Simulation summary

zincblende InP (space group F-43m, cubic) / RPBE / formation energy -0.3 eV/atom; vs measured: formation enthalpy = -88.7 kJ/mol (298 K)
Nb4VN5 (space group R-3m, rhombohedral) / LDA / formation energy -1.4 eV/atom
Ag2AuSn (space group Fm-3m, cubic) / AM05 / formation energy 0.0 eV/atom
Sn7Si5 (space group P3m1) / PBEsol / formation energy 0.2 eV/atom
Co2InSb (space group P2_1, monoclinic) / BLYP (remark: doubtful: it includes the strain energy of another functional's geometry) / formation energy 0.4 eV/atom
Co2NiRh2CuAl6 (space group Pmm2, orthorhombic) / PBEsol / formation energy -0.7 eV/atom
MoNbCN (space group P4/mmm, tetragonal) / PBEsol / formation energy -0.5 eV/atom
SnGe2O6 (space group C222, orthorhombic) / SevenNet-0 (machine-learned potential) / formation energy -1.5 eV/atom
Hg3Bi (space group Fm-3m, cubic) / PET-OMat-S (machine-learned potential) / formation energy 0.1 eV/atom
Pr2FeGa8 (space group P4/mmm, tetragonal) / PBE / formation energy -0.4 eV/atom
Hg2MgSe2Te (space group Immm) / PBEsol / formation energy -0.4 eV/atom
Sr2InTaO6 (space group Fm-3m) / LDA / formation energy -3.1 eV/atom
HfTi3Si4 (space group Pm) / r²SCAN (remark: doubtful: it includes the strain energy of another functional's geometry) / formation energy -0.8 eV/atom
YLuO3 (space group P3m1, trigonal) / MACE-MPA-0 (machine-learned potential) / formation energy -3.7 eV/atom
Pb2ZrSnO6 (space group P4/mmm) / r²SCAN (remark: doubtful: it includes the strain energy of another functional's geometry) / formation energy -2.2 eV/atom
HfZrC2 (space group R-3m, rhombohedral) / r²SCAN / formation energy -1.1 eV/atom
CoPdFe (space group P-3m1) / r²SCAN (remark: doubtful: it includes the strain energy of another functional's geometry) / formation energy 0.0 eV/atom
Hf2Ta3NbN6 (space group P-6m2, hexagonal) / r²SCAN / formation energy -1.4 eV/atom
CaAl2S4 (space group Fd-3m, cubic) / WC / formation energy -1.3 eV/atom
BaCaTi2O6 (space group Amm2, orthorhombic) / PBE (remark: doubtful: it includes the strain energy of another functional's geometry) / formation energy -3.1 eV/atom
Nb4NiSi (space group P4/mcc, tetragonal) / r²SCAN (remark: doubtful: it includes the strain energy of another functional's geometry) / formation energy -0.4 eV/atom
WSSe, freestanding sheet / PBEsol / formation energy -0.7 eV/atom
fluorite-type PtSn2 (space group Fm-3m) / SCAN (remark: doubtful: it includes the strain energy of another functional's geometry) / formation energy -0.5 eV/atom
Cs2LiNi3F12 (space group C2/m, monoclinic) / PBE+U / formation energy -2.4 eV/atom
Fe5NiSnGe (space group Amm2, orthorhombic) / BLYP (remark: doubtful: it includes the strain energy of another functional's geometry) / formation energy 0.2 eV/atom
Pd2AgSn2 (space group P3m1) / PBE / formation energy -0.3 eV/atom
NiCuSn2 (space group P-3m1) / SevenNet-0 (machine-learned potential) / formation energy -0.2 eV/atom
T1-phase NaNbO3 / PBE / formation energy -2.5 eV/atom; vs measured: NaNbO3 (rhombic, Pbcm): formation enthalpy = -1325 kJ/mol (298 K)
Fe4GeSi4 (space group P2_1/m, monoclinic) / PBE / formation energy -0.2 eV/atom
CuPt-ordered GaAlAs2 / PBEsol / formation energy -0.4 eV/atom
HgMg3S2Se2 (space group Cmm2, orthorhombic) / AM05 / formation energy -1.1 eV/atom
AlB5N6 (space group Amm2, orthorhombic) / rev-vdW-DF2 / formation energy -1.1 eV/atom